Q: What does GGA-PBEsol give for hexagonal YFe₂N₆ (P6/mmm)?
A: The cell volume per atom is 9.4 Å³/atom.

Q: What does r²SCAN give for cubic CmSe₂ (Fm-3m)?
A: The cell volume per atom is 27.3 Å³/atom.